Calculated properties

Q: What does HSE06 give for the gallium self-interstitial (Ga_{i}) in indium gallium zinc oxide (InGaZnO4) (No. 10) (ordered cation arrangement, net magnetization 0 μB (q = +3), 1 μB (q = +2), local-minimum rather than ground-state structure for q = +3) (remark: the same atoms are lower as another defect; one charge is never the lowest (negative U))?
A: The (2+/3+) triple donor level above the valence band is 2.61 eV and the (2+/3+) triple donor level below the conduction band is 0.41 eV.

Q: What does HSE06 give for an oxygen vacancy (V_{O}) in alpha-quartz silicon dioxide (No. 154) (q = -1, S = 1/2, approximately C1 symmetry) (remark: a lower, rearranged state exists)?
A: The total spin-up minus spin-down population of the O atoms is 0.31 electrons and the total spin-up minus spin-down population of the Si atoms is 0.69 electrons.